PBEsol on HSE06 geometries run on h-BN (space group P63/mmc), Al on B's site next to a vacancy of N, at the measured lattice, charge 0, spin 1/2, about C2 symmetry, nucleus: B with 2 N at 1.43 Å, with the most spin, mean of 2 alike finished: isotropic ¹¹B hyperfine coupling a = 217 MHz, axial ¹¹B hyperfine coupling b (A∥ = a + 2b) = 18.5 MHz, quadrupole coupling eQVzz/h of ¹¹B = 3.42 MHz, net spin on the atom (in its Voronoi cell) = 0.313 electrons
PBEsol on HSE06 geometries run on wurtzite AlN (space group P63mc), B on Al's site next to a vacancy of Al, charge -1, spin 1, about C1 symmetry, nucleus: B with 4 N at 1.59 to 1.66 Å, part of the defect, 1.59 Å from the atom with the most spin finished: isotropic ¹¹B hyperfine coupling a = -8.82 MHz, axial ¹¹B hyperfine coupling b (A∥ = a + 2b) = 1.09 MHz, quadrupole coupling eQVzz/h of ¹¹B = -0.42 MHz, net spin on the atom (in its Voronoi cell) = -0.006 electrons